Crystal  Space group  Theory  Result
ZrAu6Zn  C2/m  r²SCAN  Zr-4d N(E_F) per eV per Zr atom 0.94; Au-5d N(E_F) per eV per Au atom 0.083; Zn-3d N(E_F) per eV per Zn atom 0.004
tetragonal Sr2YPt4Zn3  P-4m2  r²SCAN  Sr-4d N(E_F) per eV per Sr atom 0.43; Y-4d N(E_F) per eV per Y atom 1.00; Pt-5d N(E_F) per eV per Pt atom 0.17; Zn-3d N(E_F) per eV per Zn atom 0.009
Cr4ZnGeN2  P-6m2  r²SCAN  Cr-3d N(E_F) per eV per Cr atom 0.81; Zn-3d N(E_F) per eV per Zn atom 0.009; Ge-4s N(E_F) per eV per Ge atom 0.050; Ge-4p N(E_F) per eV per Ge atom 0.36; N-2p N(E_F) per eV per N atom 0.13
triclinic Ag6Al5  P1  r²SCAN  Ag-4d N(E_F) per eV per Ag atom 0.060; Al-3p N(E_F) per eV per Al atom 0.30